{"compound": "Sr2Ca2As2O", "space_group": "#35", "system": "(100)-plane biaxial strain: +2%", "method": "LAK", "calculated band gap Eg [eV]": 1.8}
{"compound": "Sr2HfPbO6", "space_group": "#225", "system": "lattice fixed to that of Sr2TiPbO6", "method": "DFT-PBE", "remark": "doubtful", "hole effective mass (harmonic mean over directions) [m₀]": 1.227}